H2I3Sc [#194] by r2SCAN+rVV10 => me* (∥ ab) 1.9 m_e, effective mass of electrons along the crystallographic c axis 0.45 m_e
Ce2La2O5Se2 [#139] by DFT-r2SCAN => me* (∥ ab) 43 m_e
C13H10CrO5S [#2] by r2SCAN+rVV10 => electron m* at 7° relative to the a axis 4.5 m_e, me* at 11° from [01−1] 21 m_e
MnO2Se2Y2 [#115] by DFT-r2SCAN => me* (∥ ab) 1.8 m_e, effective mass of electrons along the crystallographic c axis 44 m_e
Eu2FKO10Si4 [#14] by DFT-r2SCAN => electron m* at 17° relative to the a axis 0.71 m_e, electron effective mass me* at 17° from the (001) normal 0.72 m_e, electron effective mass along b 0.75 m_e
Ba2Zr3S8 [C2/m] by r2SCAN+rVV10 => electron effective mass along b 0.54 m_e, electron effective mass me* at 6° from the (001) normal 1.6 m_e, electron m* at 6° relative to the a axis 2.1 m_e
Ba3O13V4 [#15] by DFT-r2SCAN => effective electron mass at 11° to the c direction 18 m_e, electron effective mass at 11° from the normal to the bc plane 40 m_e
C17H18O3 [P-1] by r2SCAN+rVV10 => electron m* (∥ a) 3.2 m_e
K2RuOF4 [Pbam] by DFT-r2SCAN => effective mass of electrons along the crystallographic c axis 0.22 m_e
HoLi2S4Sb [#10] by DFT-r2SCAN => electron effective mass along b 0.22 m_e, effective mass of electrons along the crystallographic c axis 0.48 m_e, effective mass of electrons normal to the (100) plane 10 m_e
Ag3GaIn2Se6 [#5] by r2SCAN+rVV10 => electron effective mass along b 0.078 m_e, electron effective mass perpendicular to that direction 0.092 m_e
Cl2Cs5O4Ta [#38] by r2SCAN+rVV10 => electron effective mass along b 0.43 m_e, effective mass of electrons along the crystallographic c axis 0.50 m_e, electron m* (∥ a) 0.51 m_e
Br6InNiTl [#149] by r2SCAN+U+rVV10 => me* (∥ ab) 6.2 m_e, effective mass of electrons along the crystallographic c axis 5.0 m_e
Mg2CrNb2O8 [C2/c] by r2SCAN+U => electron effective mass along b 4.9 m_e, effective electron mass at 28° to the c direction 5.7 m_e, me* at 14° from [101] 11 m_e
C6H22N2O6P2 [#14] by r2SCAN+rVV10 => electron m* at 4° relative to the a axis 1.7 m_e, electron effective mass along b 2.2 m_e, electron effective mass me* at 4° from the (001) normal 8.0 m_e
Eu4CmO(BO3)3 [#8] by DFT-r2SCAN => effective electron mass at 5° to the c direction 0.61 m_e, electron effective mass along b 1.1 m_e, electron effective mass at 5° from the normal to the bc plane 1.2 m_e
AsKLi2Se4 [#121] by r2SCAN+rVV10 => me* (∥ ab) 0.55 m_e, effective mass of electrons along the crystallographic c axis 0.47 m_e
AlCrO6Y2 [#14] by r2SCAN+U => electron effective mass along b 4.6 m_e, electron effective mass at 13° from the normal to the bc plane 6.0 m_e, effective electron mass at 13° to the c direction 7.9 m_e
Ba2BiLaO6 [#12] by DFT-r2SCAN => electron effective mass at 16° from the normal to the bc plane 0.45 m_e, effective electron mass at 16° to the c direction 0.53 m_e, electron effective mass along b 0.53 m_e
Ba4LaO12Ru3 [#8] by DFT-r2SCAN => electron effective mass along b 4.0 m_e, electron effective mass me* at 5° from the (001) normal 36 m_e
K2Na2Eu4Ta2O13 [C2/c] by DFT-r2SCAN => effective mass of electrons along the crystallographic c axis 32 m_e
FrNa5P2 [Immm] by r2SCAN+rVV10 => electron m* (∥ a) 0.13 m_e, effective mass of electrons along the crystallographic c axis 0.13 m_e, electron effective mass along b 0.14 m_e
K5Y2Si4O13F [P21/m] by DFT-r2SCAN => electron effective mass at 14° from the normal to the bc plane 0.52 m_e, electron effective mass along b 0.55 m_e, effective electron mass at 14° to the c direction 0.59 m_e
AtBr4In5 [#12] by r2SCAN+rVV10 => electron m* (∥ a) 0.23 m_e, electron effective mass along b 0.27 m_e, out-of-plane (⊥ ab) electron effective mass m* 1.9 m_e
GaInSSe3Zn [#1] by r2SCAN+rVV10 => electron effective mass me* at 10° from the (001) normal 0.25 m_e, electron effective mass perpendicular to that direction 0.17 m_e
C10H15NO2S [#4] by r2SCAN+rVV10 => electron effective mass along b 16 m_e, effective mass of electrons along the crystallographic c axis 24 m_e
Cs3Er2I9 [#194] by r2SCAN+rVV10 => me* (∥ ab) 0.80 m_e, effective mass of electrons along the crystallographic c axis 0.91 m_e
CoGeS [#4] by DFT-r2SCAN => me* at 6° from [101] 1.1 m_e, me* at 5° from [10−1] 2.0 m_e, electron effective mass along b 4.0 m_e
ferric arsenate (FeAsO4) [#82] by r2SCAN+U => me* (∥ ab) 6.3 m_e, effective mass of electrons along the crystallographic c axis 25 m_e
Ca4MnN4 [#2] by DFT-r2SCAN => effective electron mass along a direction 2° from [010] 1.4 m_e, electron effective mass me* at 6° from the (001) normal 7.8 m_e, effective mass of electrons normal to the (100) plane 12 m_e
In2Se3 [Imm2] by r2SCAN+rVV10 => electron m* (∥ a) 0.13 m_e, effective mass of electrons along the crystallographic c axis 0.15 m_e, electron effective mass along b 0.16 m_e [measured: In2Se3 (phase not stated): electron mass = 0.24 m_e]
niobium oxide dibromide (NbOBr2) [#5] by r2SCAN+rVV10 => electron effective mass along b 0.48 m_e, effective electron mass at 3° to the c direction 1.3 m_e, electron effective mass at 3° from the normal to the bc plane 11 m_e